{"formula": "Ge2BiSb3Te8", "sg": "P1, #1", "xc": "PBEsol", "a [angstrom]": 4.208, "unit cell dimension b [angstrom]": 7.341, "c-axis lattice parameter [angstrom]": 13.50}
{"formula": "ordered Ge0.5Sn0.5O2", "sg": "Cmmm, #65", "xc": "r2SCAN", "a [angstrom]": 6.428, "unit cell dimension b [angstrom]": 6.544, "c-axis lattice parameter [angstrom]": 3.043}